First-principles data

r2SCAN+rVV10 run on polar orthorhombic (Pca21) Hf0.5Zr0.5O2 with Sr on 3.12% of the cation sites and compensating vacancies on 1.56% of the O sites, (111) film at -2% biaxial strain, one quasi-random Zr16Hf15SrO63 cell finished: mean polar displacement of the anions from their fluorite sites = 0.293 Å